Computed values

spinel Cu2GeO4 (space group I41/amd) was studied in r²SCAN+U (remark: without scattering by spins), where its κ<sub>L</sub> along a at 300 K (BTE, r2SCAN+U) equals 25.30 W/m-K, its κ<sub>lat</sub>,b (300 K, BTE, r²SCAN+U) equals 25.30 W/m-K, its phonon thermal conductivity in the c direction at 300 K from the BTE with r2SCAN+U force constants equals 6.60 W/m-K, its lattice thermal conductivity along the most conductive direction at 300 K (BTE, r2SCAN+U) equals 25.30 W/m-K and its r2SCAN+U BTE mean phonon thermal conductivity at 300 K neglecting phonon-isotope scattering equals 19.42 W/m-K.

Within r²SCAN+U, BaCuO2 (space group Cmcm) (remark: without scattering by spins) is found to have a κ<sub>L</sub> along a at 300 K (BTE, r2SCAN+U) of 4.12 W/m-K, a κ<sub>lat</sub>,b (300 K, BTE, r²SCAN+U) of 4.81 W/m-K, a phonon thermal conductivity in the c direction at 300 K from the BTE with r2SCAN+U force constants of 7.93 W/m-K, a lattice thermal conductivity along the most conductive direction at 300 K (BTE, r2SCAN+U) of 7.93 W/m-K and a r2SCAN+U BTE mean phonon thermal conductivity at 300 K neglecting phonon-isotope scattering of 5.64 W/m-K.